First-principles data

SevenNet-0 (machine-learned potential) run on TaWMo2N4 (P-3m1) finished: elastic constant C44 = 85.87 GPa, Poisson's ratio (Hill average) = 0.363, longitudinal speed of sound in a polycrystal = 6.543 km/s, transverse speed of sound in a polycrystal = 3.036 km/s, elastic Debye temperature = 465.1 K